{"compound": "FrK2F3", "space_group": "P-3m1", "method": "PBEsol+SOC", "electron band mass [mₑ]": 0.41}
{"compound": "L12 Fe3Ga", "space_group": "Pm-3m", "method": "HSE06", "lowest optical-branch frequency at the BZ center (negative for an imaginary mode) [1/cm]": 193.4}
{"compound": "hexagonal-diamond Ge", "space_group": "P63/mmc", "system": "+3% shear strain between [0001] and [11-20]", "method": "r²SCAN", "strain energy Es [meV atom⁻¹]": 2.862, "shearing stress (τ) [GPa]": 1.337}
{"compound": "In4AsP3", "space_group": "Pm-3m", "method": "PET-OMat-S (machine-learned potential)", "remark": "without LO-TO splitting", "highest optical phonon frequency at Γ [1/cm]": 220}
{"compound": "VSi2", "space_group": "P6_222", "system": "constrained to the HfSi2 lattice", "method": "r²SCAN+rVV10", "calculated bandgap [eV]": 0.00}
{"compound": "Ni2ScGe2", "space_group": "I4/mmm", "method": "HSE06", "remark": "without LO-TO splitting", "highest optical phonon frequency at Γ [1/cm]": 279}
{"compound": "Ta2W4Mo", "space_group": "R-3m", "method": "rVV10", "calculated bandgap [eV]": 0.00}
{"compound": "PtNi3Si2", "space_group": "P4mm", "method": "MS2", "D(E) averaged from about 0.2 eV below to about 0.2 eV above EF [states/eV per atom]": 0.202}